Task: estimate the TASK result for a near-interface H interstitial at SiO2 on GaN(1-100) (1.3 Å into GaN from interface 2, charge +1 configuration bonded to 1 N, charge -1 configuration bonded to 3 Ga) (remark: one site in one model; its depth differs with its charge; the same calculation in HSE06 missed its lab check).
Answer: +1/-1 trap level above the GaN valence band edge 2.54 eV

Q: What does r²SCAN+rVV10 give for the reaction Si-O + H2 → Si-H + H-O of one molecule with one Si-O bond in amorphous SiOₓ with x = 1.75 (modelled as Si40O70) (at one 1.65 Å bond picked for a low transition state, with the attacked Si bonded to 2 O and 2 Si, and the leaving O to 2 Si at an angle of 146° to the bond, with the molecule beside it, before it reacts) (remark: the glass is a bond-switching model)?
A: The Bader charge on the attacked Si atom is 1.90 e, the AIM charge on the departing oxygen atom is -1.63 e, the Bader charge on the attacking H atom of the molecule is -0.01 e and the Bader charge q(H) of the transferred atom is 0.01 e.